DFT results

[r2SCAN] PdSiW (Pnma), constrained to the TiPdSi lattice: density of electronic states g(E) within roughly 0.4 eV on either side of the Fermi level = 0.516 states/eV per atom
[PBEsol] AlLa₁₂Sn₃ (P4/mmm): ΔE_f = -0.4 eV/atom
[r2SCAN] Ca4Co3Ir3Pb2 (R-3m), +3% biaxial strain in the (0001) plane: strain component in the direction normal to (0001) = -1.758 %
[SCAN+rVV10] ordered Sc₀.₆Ga₀.₄N (I4̄m2), (001) in-plane biaxial strain of -2.4%: hole conductivity effective mass (directional harmonic mean) = 0.942 m₀
[r2SCAN] HfFeSb (P63mc) (remark: doubtful: it includes the strain energy of another functional's geometry): ΔE_f = -0.3 eV/atom
[mBEEF] BaNiO₂ (P3₁21), parallel spin alignment: largest local magnetic moment (spin contribution) = 1.594 Bohr magnetons
[r2SCAN] cesium manganese iodide (Pm3̄m) (remark: doubtful): hole conductivity effective mass (directional harmonic mean) = 0.786 m₀
[GFN1-xTB (tight binding)] Nb₂Se (P4/nmm) (remark: doubtful: it relaxed to a cell whose proportions differ from the given one's by over 8%): compression modulus = 77 GPa
[BLYP] LiNbRhTl (F4̄3m): c44 = 50.95 GPa, Poisson's ratio (Hill) = 0.353, aggregate compressional wave velocity V_P = 4.114 km/s, v_t (polycrystal) = 1.960 km/s, Θ_D (elastic) = 254.5 K
[PBEsol] Al₂CoCuIr₂Ti₂ (P4̄m2), UUD spin structure: average nearest-neighbor distance = 2.588 Å
[HSE06] NbV (Pmm2) (remark: doubtful: it relaxed to a cell whose proportions differ from the given one's by over 8%; without LO-TO splitting): top zone-centre optical mode = 290 cm⁻¹
[rev-vdW-DF2] AlSbSe (Cm): atomic volume = 30 Å3/atom
[HSE06] Hg₃MgS₂Se₂ (Cmm2): strong-absorption onset (α = 10 μm⁻¹) = 2.445 eV, reflectance R at λ = 589 nm = 22.85 %, real refractive index (589 nm) = 2.797, k at 589 nm = 0.290, real refractive index (193 nm) = 2.248, k at 193 nm = 1.338
[PBEsol] BaF₆V (R3̄): largest local magnetic moment (spin contribution) = 0.954 Bohr magnetons
[r2SCAN] BeCo₂Si (P4/mmm): lattice parameter a = 2.677 Å, c lattice constant = 5.222 Å, density = 6.879 g/cm^3, average nearest-neighbor distance = 2.293 Å
[LDA (VWN)] PbTi₃ (I4/mmm): density of electronic states g(E) within roughly 0.2 eV on either side of the Fermi level = 1.310 states/eV per atom, average band velocity magnitude at E_F = 2.220 10⁵ m/s
[r2SCANh] I₇Nb₃Te (P3m1), +1.6% uniaxial deformation along [112̄0]: computed E_gap = 1.2 eV
[HSE06] Au₂Bi₂SbSn (Cm), under 1 GPa pressure: atomic volume = 27 Å3/atom
[r2SCAN] Al₃Mo₂ (I4/mmm): lattice parameter a = 3.326 Å, c lattice constant = 13.79 Å, density = 5.940 g/cm^3, average nearest-neighbor distance = 2.635 Å, min. Mo–1NN distance = 2.546 Å, maximum first-shell Mo–neighbour separation r_max = 2.919 Å
[HSE06] CuGeNS (R3m): computed E_gap = 0.0 eV
[PET-MAD-S 1.6 (machine-learned potential)] As₂CCs₂ (I4/mmm): ΔE_f = 0.0 eV/atom
[mBEEF] BiCs₂F₆ (Fm3̄m): atomic volume = 23 Å3/atom
[LDA] AsGa₃N₂ (R32): computed minimum direct band gap = 1.748 eV
[LDA] LaMn2 (Fd-3m) (remark: not the ground state): total magnetic moment per atom = 1.0 μ_B/atom